[r2SCAN meta-GGA] CaZn2(PO4)2 (P-1): mean phonon frequency (Ca) = 202 cm-1, mean phonon frequency (Zn) = 182 cm-1, mean phonon frequency (P) = 643 cm-1, mean phonon frequency (O) = 511 cm-1
[r2SCAN meta-GGA] AlSiO3(OH) phase Egg: static permittivity = 9.5
[r2SCAN meta-GGA] tetragonal LaRh2P2 (#129): rms displacement at 298 K (La, c) = 0.066 Å, rms displacement at 298 K (La, perpendicular to c) = 0.068 Å, rms displacement at 298 K (Rh, c) = 0.068 Å, rms displacement at 298 K (Rh, perpendicular to c) = 0.072 Å, rms displacement at 298 K (P, c) = 0.071 Å, rms displacement at 298 K (P, perpendicular to c) = 0.072 Å
[r2SCAN+rVV10] tetragonal KAuSe2 (#127), at 300 K: frequency below which heat is carried (50%) = 50 cm-1, frequency below which heat is carried (90%) = 82 cm-1